Calculated properties

According to RPBE-D3//r2SCAN+rVV10, SiCl$_4$ on amorphous SiO$_2$ with 4.1 Si-CH$_3$ groups/nm² (non-dissociative adsorption, θ = 0.69 nm⁻²) (remark: not checked against measurements; one small patch, and a learned potential made the glass; at best metastable, as a reacted form is lower in r2SCAN+rVV10) has an E$_{slab}$+ads − E$_{slab}$ − E$_{ads}$,free of -0.43 eV.